Calculated properties

r2SCAN+rVV10 run on Ba6OS2Se3 (C2/m, monoclinic) finished: band-gap shift per unit pressure = -40.1 meV/GPa, calculated volumetric deformation potential of the energy gap = 1.80 eV, calculated hydrostatic deformation potential of the lowest direct gap (dE/d ln V) = 1.42 eV, K = 44.8 GPa
DFT-r2SCAN run on Al3GaP4 (P-43m, cubic) finished: band-gap shift per unit pressure = -15.6 meV/GPa, calculated volumetric deformation potential of the energy gap = 1.40 eV, calculated hydrostatic deformation potential of the lowest direct gap (dE/d ln V) = 1.76 eV, K = 89.7 GPa
DFT-r2SCAN run on LiCdBO3 (P-1) finished: band-gap shift per unit pressure = 47.0 meV/GPa, calculated volumetric deformation potential of the energy gap = -3.76 eV, calculated hydrostatic deformation potential of the lowest direct gap (dE/d ln V) = -1.97 eV, K = 80.1 GPa
DFT-r2SCAN run on MoO6Sb2 (P-1, triclinic) finished: band-gap shift per unit pressure = -88.2 meV/GPa, calculated volumetric deformation potential of the energy gap = 4.14 eV, calculated hydrostatic deformation potential of the lowest direct gap (dE/d ln V) = 4.15 eV, K = 46.9 GPa
DFT-r2SCAN run on CaIrO6Sn (P-31c, trigonal) finished: band-gap shift per unit pressure = -9.2 meV/GPa, calculated volumetric deformation potential of the energy gap = 0.85 eV, calculated hydrostatic deformation potential of the lowest direct gap (dE/d ln V) = 0.98 eV, slope of ln(magnetic moment) vs. ln(volume) = 0.14, K = 92.3 GPa
r2SCAN+rVV10 run on C10H12Nd2O14 (P-1, triclinic) (remark: 4f levels left out) finished: band-gap shift per unit pressure = -4.0 meV/GPa, calculated volumetric deformation potential of the energy gap = 0.12 eV, calculated hydrostatic deformation potential of the lowest direct gap (dE/d ln V) = 0.13 eV, K = 30.7 GPa
DFT-r2SCAN run on AlAsSeZn (R3m, rhombohedral) finished: band-gap shift per unit pressure = 67.1 meV/GPa, calculated volumetric deformation potential of the energy gap = -4.69 eV, calculated hydrostatic deformation potential of the lowest direct gap (dE/d ln V) = -4.69 eV, K = 69.9 GPa
DFT-r2SCAN run on full-Heusler CrRu2Si finished: band-gap shift per unit pressure = 4.5 meV/GPa, calculated volumetric deformation potential of the energy gap = -1.22 eV, calculated hydrostatic deformation potential of the lowest direct gap (dE/d ln V) = -1.22 eV, slope of ln(magnetic moment) vs. ln(volume) = 0.89, K = 272 GPa
r2SCAN+rVV10 run on GaInS2Te2Zn (P1, triclinic) finished: band-gap shift per unit pressure = 87.6 meV/GPa, calculated volumetric deformation potential of the energy gap = -3.35 eV, calculated hydrostatic deformation potential of the lowest direct gap (dE/d ln V) = -3.28 eV, K = 38.2 GPa
DFT-r2SCAN run on AgB2CuF8 (P-3m1, trigonal) finished: band-gap shift per unit pressure = 29.9 meV/GPa, calculated volumetric deformation potential of the energy gap = -1.24 eV, calculated hydrostatic deformation potential of the lowest direct gap (dE/d ln V) = -1.26 eV, K = 41.4 GPa
r2SCAN+rVV10 run on MoSSe3W (P3m1, trigonal) finished: band-gap shift per unit pressure = -16.5 meV/GPa, calculated volumetric deformation potential of the energy gap = 0.65 eV, calculated hydrostatic deformation potential of the lowest direct gap (dE/d ln V) = -1.59 eV, K = 39.5 GPa
DFT-r2SCAN run on HLuOSe (P2_1/m, monoclinic) finished: band-gap shift per unit pressure = -24.1 meV/GPa, calculated volumetric deformation potential of the energy gap = 1.72 eV, calculated hydrostatic deformation potential of the lowest direct gap (dE/d ln V) = 0.82 eV, K = 71.2 GPa
r2SCAN+rVV10 run on C5H9LiO2 (P2_1/c, monoclinic) finished: band-gap shift per unit pressure = 29.5 meV/GPa, calculated volumetric deformation potential of the energy gap = -0.37 eV, calculated hydrostatic deformation potential of the lowest direct gap (dE/d ln V) = -0.37 eV, K = 12.6 GPa
DFT-r2SCAN run on H7Mg3Mn (P6_3/mmc, hexagonal) finished: band-gap shift per unit pressure = 8.4 meV/GPa, calculated volumetric deformation potential of the energy gap = -0.57 eV, calculated hydrostatic deformation potential of the lowest direct gap (dE/d ln V) = -0.57 eV, K = 67.9 GPa
r2SCAN+rVV10 run on Tl(IO3)3 (R-3) finished: band-gap shift per unit pressure = 32.8 meV/GPa, calculated volumetric deformation potential of the energy gap = -1.25 eV, calculated hydrostatic deformation potential of the lowest direct gap (dE/d ln V) = -1.38 eV, K = 38.1 GPa
r2SCAN+rVV10 run on Zn(BF4)2 (zinc tetrafluoroborate) (C2/c, monoclinic) finished: band-gap shift per unit pressure = -83.7 meV/GPa, calculated volumetric deformation potential of the energy gap = 0.75 eV, calculated hydrostatic deformation potential of the lowest direct gap (dE/d ln V) = 0.75 eV, K = 8.9 GPa
r2SCAN+rVV10 run on LaSiTe3 (P2_1/c, monoclinic) finished: band-gap shift per unit pressure = -33.8 meV/GPa, calculated volumetric deformation potential of the energy gap = 1.30 eV, calculated hydrostatic deformation potential of the lowest direct gap (dE/d ln V) = 0.74 eV, K = 38.3 GPa
r2SCAN+rVV10 run on Cs2P2Si (Ibam, orthorhombic) finished: band-gap shift per unit pressure = -15.2 meV/GPa, calculated volumetric deformation potential of the energy gap = 0.33 eV, calculated hydrostatic deformation potential of the lowest direct gap (dE/d ln V) = 1.91 eV, K = 21.8 GPa
DFT-r2SCAN run on Ba3CrO6 (Cmc2_1, orthorhombic) finished: band-gap shift per unit pressure = -56.6 meV/GPa, calculated volumetric deformation potential of the energy gap = 2.05 eV, calculated hydrostatic deformation potential of the lowest direct gap (dE/d ln V) = 2.02 eV, K = 36.2 GPa
r2SCAN+U run on Bi2NiO6Sc (Pc, monoclinic) finished: band-gap shift per unit pressure = -11.3 meV/GPa, calculated volumetric deformation potential of the energy gap = 1.58 eV, calculated hydrostatic deformation potential of the lowest direct gap (dE/d ln V) = 1.42 eV, slope of ln(magnetic moment) vs. ln(volume) = 0.86, K = 140 GPa
r2SCAN+rVV10 run on Ag2HgSnS4 (Pmn21) finished: band-gap shift per unit pressure = 19.9 meV/GPa, calculated volumetric deformation potential of the energy gap = -1.16 eV, calculated hydrostatic deformation potential of the lowest direct gap (dE/d ln V) = -1.16 eV, K = 58.4 GPa
r2SCAN+rVV10 run on AgSbSr2 (Fm-3m, cubic) finished: band-gap shift per unit pressure = -26.1 meV/GPa, calculated volumetric deformation potential of the energy gap = 1.00 eV, calculated hydrostatic deformation potential of the lowest direct gap (dE/d ln V) = -1.12 eV, K = 38.4 GPa
DFT-r2SCAN run on Ag2F2SeSr2Te (P4mm, tetragonal) finished: band-gap shift per unit pressure = 53.2 meV/GPa, calculated volumetric deformation potential of the energy gap = -2.90 eV, calculated hydrostatic deformation potential of the lowest direct gap (dE/d ln V) = -2.90 eV, K = 54.5 GPa
r2SCAN+U+rVV10 run on Ni(H2PO4)2·2H2O (P2_1/c, monoclinic) finished: band-gap shift per unit pressure = 33.0 meV/GPa, calculated volumetric deformation potential of the energy gap = -1.68 eV, calculated hydrostatic deformation potential of the lowest direct gap (dE/d ln V) = -1.69 eV, slope of ln(magnetic moment) vs. ln(volume) = -0.02, K = 51.1 GPa